Simulation summary

When tetragonal NiMnTiHf (P4mm) is calculated with GGA-PBEsol, the elastic constant C13 is 136.4 GPa, the elastic constant C33 is 254.3 GPa, the elastic constant C44 is 54.67 GPa, the Poisson's ratio (Hill average) is 0.351, the longitudinal speed of sound in a polycrystal is 5.058 km/s and the transverse speed of sound in a polycrystal is 2.423 km/s. We ran HSE on tetragonal Al<sub>4</sub>Ru<sub>3</sub>Fe (P4/mmm) and found that its elastic constant C13 is 77.31 GPa, its elastic constant C33 is 356.5 GPa, its elastic constant C44 is 67.13 GPa, its largest spin moment on one atom is 2.722 μB, its Poisson's ratio (Hill average) is 0.179 and its longitudinal speed of sound in a polycrystal is 5.658 km/s. We ran LDA on tetragonal Y<sub>2</sub>SiTe (P4/mmm) and found that its elastic constant C13 is 18.14 GPa, its elastic constant C33 is 201.6 GPa, its elastic constant C44 is 26.48 GPa, its Poisson's ratio (Hill average) is 0.279, its longitudinal speed of sound in a polycrystal is 4.897 km/s and its transverse speed of sound in a polycrystal is 2.713 km/s. We ran GGA-PBEsol on tetragonal NiZr<sub>2</sub>Y (P4mm) and found that its elastic constant C13 is 65.47 GPa, its elastic constant C33 is 109.0 GPa, its elastic constant C44 is 40.61 GPa, its Drude plasma energy (mean over directions) is 3.809 eV, its Drude plasma energy (in the basal plane) is 4.029 eV and its Drude plasma energy (along c) is 3.327 eV. We ran GGA-PBEsol on trigonal WGaCN (P3m1) and found that its elastic constant C13 is 128.0 GPa, its elastic constant C33 is 466.6 GPa, its elastic constant C44 is 31.54 GPa, its Drude plasma energy (mean over directions) is 3.421 eV, its Drude plasma energy (in the basal plane) is 3.294 eV and its Drude plasma energy (along c) is 3.661 eV. We ran GGA-PBEsol on rhombohedral ZnGaPdLa (R3m) and found that its elastic constant C13 is 55.32 GPa, its elastic constant C33 is 99.38 GPa, its elastic constant C44 is 29.47 GPa, its Drude plasma energy (mean over directions) is 4.671 eV, its Drude plasma energy (in the basal plane) is 5.208 eV and its Drude plasma energy (along c) is 3.347 eV. We ran r²SCAN on trigonal Mn<sub>2</sub>LaO<sub>6</sub> (P-31m) and found that its elastic constant C13 is 101.3 GPa, its elastic constant C33 is 200.0 GPa, its elastic constant C44 is 44.55 GPa, its largest spin moment on one atom is 2.251 μB, its Poisson's ratio (Hill average) is 0.356 and its longitudinal speed of sound in a polycrystal is 6.491 km/s. When tetragonal CuAgZr<sub>2</sub> (P4mm) is calculated with HSE, the elastic constant C13 is 94.30 GPa, the elastic constant C33 is 159.3 GPa, the elastic constant C44 is 66.83 GPa, the Poisson's ratio (Hill average) is 0.300, the longitudinal speed of sound in a polycrystal is 4.854 km/s and the transverse speed of sound in a polycrystal is 2.594 km/s.